PBE+D3 gives In2GeSiO7 (Cm, monoclinic) (+3.6% biaxial strain in the (001) plane) (remark: doubtful) a direction-averaged hole mass m_h (harmonic mean) of 6.914 m_0.

LDA predicts that TiSrO3 (Imma, orthorhombic) (-2.4% biaxial strain in the (001) plane, other dimensions held) has a direction-averaged hole mass m_h (harmonic mean) of 1.388 m_0, a strain energy of 20.47 meV/atom and a mean in-plane stress σ_∥ (positive = tensile) of -12.48 GPa.

PBE+D3(BJ) predicts that Ga2TeSe (P-3m1, trigonal) (remark: doubtful: the gap is so narrow that the bands may be inverted) has a direction-averaged hole mass m_h (harmonic mean) of 0.107 m_0.

LDA gives Mg5CdTe6 (C2, monoclinic) (+1% uniaxial strain along [010]) a direction-averaged hole mass m_h (harmonic mean) of 0.601 m_0, a strain energy of 0.506 meV/atom and a uniaxial stress (tension positive) of 0.625 GPa.

PBE+D3(BJ) gives a sheet of SnBrI (on the lattice of PbBrI) (remark: doubtful) a direction-averaged hole mass m_h (harmonic mean) of 2.337 m_0.

rev-vdW-DF2 gives Sc2Ge2S5 (P-3m1) a direction-averaged hole mass m_h (harmonic mean) of 0.552 m_0.

PBE gives RbBSe3 (P21/c, monoclinic) (+1.6% biaxial strain in the (100) plane) a direction-averaged hole mass m_h (harmonic mean) of 1.464 m_0, a strain energy of 1.708 meV/atom and a mean in-plane stress σ_∥ (positive = tensile) of 0.569 GPa.

GLLB-SC gives a sheet of InGe2SbS5 a direction-averaged hole mass m_h (harmonic mean) of 0.819 m_0.

r²SCAN gives ZnMg3S4 (P3m1, trigonal) a direction-averaged hole mass m_h (harmonic mean) of 0.650 m_0.

GLLB-SC predicts that B3BiAsSb (P3m1) has a direction-averaged hole mass m_h (harmonic mean) of 0.188 m_0.

r²SCAN gives SnGe6SeTe6 (Cm, monoclinic) a direction-averaged hole mass m_h (harmonic mean) of 0.178 m_0.

SCAN predicts that Al2SeS (R3m, rhombohedral) has a direction-averaged hole mass m_h (harmonic mean) of 0.531 m_0.

BLYP gives HfTiO4 (P-4m2) (remark: doubtful) a direction-averaged hole mass m_h (harmonic mean) of 1.162 m_0.

mBJ gives Al3GaZn2O8 (Cm, monoclinic) (remark: doubtful) a direction-averaged hole mass m_h (harmonic mean) of 1.911 m_0.

PBE gives TaScO4 (P-4m2, tetragonal) a direction-averaged hole mass m_h (harmonic mean) of 1.179 m_0.

PBEsol gives InSc2Y3N6 (Pm, monoclinic) (+5.4% shear strain between [100] and [010]) a direction-averaged hole mass m_h (harmonic mean) of 0.438 m_0, a strain energy of 14.71 meV/atom and a shear stress component of 6.678 GPa.

LAK gives AlLuLa2O6 (C2/m, monoclinic) a direction-averaged hole mass m_h (harmonic mean) of 1.408 m_0.

SCAN gives TiSiC2 (R3m, rhombohedral) a direction-averaged hole mass m_h (harmonic mean) of 1.367 m_0.

mBJ predicts that HfZr2TiO8 (I-42m) (+1.5% uniaxial strain along [100]) has a direction-averaged hole mass m_h (harmonic mean) of 1.971 m_0.

PBE predicts that rhombohedral FeBiO3 (R3c, rhombohedral) (remark: doubtful) has a direction-averaged hole mass m_h (harmonic mean) of 3.264 m_0.

rSCAN gives hexagonal diamond Si a direction-averaged hole mass m_h (harmonic mean) of 0.261 m_0. In experiments on Si (phase not stated), the hole mass is 0.16 m_e (lowest hole mass).

optB88-vdW gives Janus SnSSe (P3m1) a direction-averaged hole mass m_h (harmonic mean) of 0.611 m_0, a Voigt–Reuss–Hill shear modulus of 19.13 GPa, an E_VRH of 48.34 GPa, a C11 of 102.6 GPa and a C12 of 29.07 GPa.

r²SCAN gives ZrCdMgGeO6 (R3, rhombohedral) a direction-averaged hole mass m_h (harmonic mean) of 1.952 m_0.

LDA predicts that Cu2O (Pn-3m, cubic) (+2.4% biaxial strain in the (110) plane) has a direction-averaged hole mass m_h (harmonic mean) of 0.343 m_0. In the lab, unstrained Cu2O (Pn-3m) shows a hole mass of 0.58 m_e (cyclotron resonance).

PBEsol predicts that AlGa2N3 (Cmc21, orthorhombic) (-2.4% biaxial strain in the (001) plane, other dimensions held) has a direction-averaged hole mass m_h (harmonic mean) of 0.618 m_0, a strain energy of 20.77 meV/atom and a mean in-plane stress σ_∥ (positive = tensile) of -12.98 GPa.

vdW-DF2 gives GeBi3SbTe7 (P3m1, trigonal) a direction-averaged hole mass m_h (harmonic mean) of 0.086 m_0.

rSCAN predicts that Al6PAs5 (Pm) (-1.5% biaxial strain in the (001) plane) has a direction-averaged hole mass m_h (harmonic mean) of 0.286 m_0.

PBE+D3(BJ) gives Al3PAs2 (P3m1, trigonal) a direction-averaged hole mass m_h (harmonic mean) of 0.277 m_0, a Voigt–Reuss–Hill shear modulus of 42.41 GPa, an E_VRH of 107.7 GPa, a C11 of 143.2 GPa and a C12 of 50.00 GPa.

PBE+D2 predicts that Mo2SeTe3 (P3m1, trigonal) (-2.25% biaxial strain in the (0001) plane) has a direction-averaged hole mass m_h (harmonic mean) of 0.653 m_0.

PW91 predicts that beta-Ge3N4 (P63/m) (+2.4% biaxial strain in the (0001) plane) (remark: doubtful) has a direction-averaged hole mass m_h (harmonic mean) of 2.677 m_0.

vdW-DF2 gives ScYN2 (P4/mmm, tetragonal) (remark: doubtful: the gap is so narrow that the bands may be inverted) a direction-averaged hole mass m_h (harmonic mean) of 0.362 m_0.

LDA predicts that ZnGeO2 (P4mm) (remark: doubtful) has a direction-averaged hole mass m_h (harmonic mean) of 0.878 m_0.